Simulation summary

Crystal	System	Method	Remark	Smallest r(S–Si) to a substrate atom [angstrom]	Longest adsorbate–surface S–Si bond [angstrom]	Bond length between adsorbate S and surface Ni [angstrom]	z coordinate relative to the highest non-hydrogen atom of the slab without adsorbate [angstrom]
pristine NiSi(010) in the Pnma setting with b as the smallest lattice parameter	S atom (bonded to 2 Si and Ni of the surface) of adsorbed atomic S, θ = 0.89 nm⁻²	r2SCAN+rVV10	the thin slab distorts; the surface is metastable, as it has a lower form; a bond of the surface opens	2.21	2.24	2.35	1.4